When Tl2ThTe3 (Pnma) is calculated with r²SCAN+rVV10, the net magnetic moment is 0.0 μB per atom.
When triclinic Sr$_{7}$PtSn$_{8}$O$_{24}$ (#1) is calculated with r²SCANh, the net magnetic moment is 0.0 μB per atom.
When CsLaMgTe3 (Cmcm, No. 63) is calculated with r²SCAN+rVV10, the net magnetic moment is 0.0 μB per atom.
We ran DFT (r2SCAN) on tetragonal TaZn$_{2}$Al (#123) and found that its net magnetic moment is 0.0 μB per atom.
When Hf2CO (Fd-3m) is calculated with DFT (r2SCAN), the net magnetic moment is 0.0 μB per atom.
When orthorhombic Sc$_{9}$Rh$_{12}$Hg$_{5}$ (#65) is calculated with DFT (r2SCAN), the net magnetic moment is 0.0 μB per atom.
When monoclinic sodium pyrosulfate (Na$_{2}$S$_{2}$O$_{7}$) (#15) is calculated with DFT (r2SCAN), the net magnetic moment is 0.0 μB per atom.
When tetragonal Fe$_{3}$Pt$_{5}$Si (#123) is calculated with DFT (r2SCAN), the net magnetic moment is 1.2 μB per atom.